rev-vdW-DF2 gives the reaction Ru(chd)(CO)3* → Ru(cyclo[CH2CHCHCHCHCH])(CO)3* + H* on Ru(0001) precovered with 10.1 O per nm² (1.59 nm² cell, chd: 1,3-cyclohexadiene) (remark: this method puts whole depositions too far uphill) a reaction energy relative to isolated adsorbed species, without coadsorbate interactions of 0.31 eV.